Calculated properties

Crystal	Symmetry	System	Functional	Remark	CBM effective mass [m_0]
In<sub>2</sub>SeTe	-	atomically thin sheet	PBEsol	-	0.17
HfSiC2	P63mc	-	GLLB-SC	-	0.44
MoS<sub>2</sub>	-	atomically thin sheet, uniaxial strain ε<sub>xx</sub> = -0.5%, x ∥ shortest lattice vector	LDA	-	0.46
La2I3Br3	P-6	-2% biaxial strain in the (11-20) plane	PBEsol	-	1.49
In2SeS	P-6m2	-	r²SCAN+D4	-	0.14
AlGaO<sub>6</sub>Sc<sub>2</sub>	#146	-	PBEsol	-	0.63
In<sub>4</sub>S<sub>2</sub>SeTe	-	atomically thin sheet, in-plane uniaxial ε = -2%, ⊥ shortest lattice translation	PBE	-	0.21
Al<sub>2</sub>LaO<sub>6</sub>Y	#155	-	PBE	-	1.30
CdSc2S4	Fd-3m	-	optB88-vdW	-	0.25
InAlO3	R32	+2.25% uniaxial strain along [1-100]	PBEsol	-	0.25
Cd2HgZn3S6	P3m1	-	r2SCAN	-	0.16
HfO<sub>4</sub>Zr	#59	-0.75% biaxial strain parallel to (001)	PBEsol	-	0.91
Ge<sub>8</sub>S<sub>2</sub>Se<sub>5</sub>Te	#6	+2% strain along [100], no Poisson relaxation	LDA	doubtful	0.26
AlGaLa<sub>2</sub>O<sub>6</sub>	#123	-	PBEsol	-	0.53
Al<sub>5</sub>P<sub>3</sub>Sb<sub>2</sub>	#160	-	PBE	doubtful: the gap is so narrow that the bands may be inverted	0.37
Li2TaNbO6	R3	+0.75% shear strain between [11-20] and [0001]	PBE	-	1.31